With r2SCAN+rVV10, we obtain for Tl3BiTe3 in #9 a magnetic moment per atom of 0.0 μB/atom.

Calculations on CeCuGa in #189 with DFT-PBE yield a maximum local magnetic moment of 0.53 Bohr magnetons, a net magnetization of 0.00 T, an absolute DOS spin polarization at EF of 0.0 % and a FM stabilisation energy against the most favourable competing order of -3 meV per magnetic atom.

With r2SCAN+rVV10, we obtain for Ba7O2H7Cl3 in #160 (gap: HSE06, wavelength: 589, thickness: 500) a calculated Kane energy EP of the lowest direct interband transition of 0.01 eV.

With r2SCAN+D4, we obtain for AsF3 in Pnma a magnetic moment per atom of 0.0 μB/atom.